First-principles data

1. WSe2, W PKA, 2H polytype, bonded to 6 Se, 150-atom cell at 0 K, at r2SCAN+rVV10's lattice, kicked along [1 -0.71 -0.29 -0.73], 24° from pointing at a bonded neighbour, on a line that passes 1.0 Å from the Se atom 2.3 Å ahead, one trajectory after a recoil of 27.1 eV: r2SCAN molecular dynamics number of vacant Se sites left 0.00, number of vacant W sites left 0.00, number of atoms left out of place (interstitial, shifted or on another element's site) 2, number of atoms that took a like atom's site 0.00, final distance of the struck atom from its site 3.4 Å